r²SCAN on HSE06 geometries run on wurtzite AlN [P63mc], S on N's site next to S on N's site, charge -1, spin 1/2, about Cs symmetry, nucleus: Al with 4 N at 1.88 to 1.91 Å, 3.27 Å from the atom with the most spin (remark: the isotropic part lacks core polarization) finished: isotropic component of the aluminum-27 hyperfine interaction = 37.9 MHz, ²⁷Al anisotropic hyperfine constant b (A∥ = a + 2b) = 1.45 MHz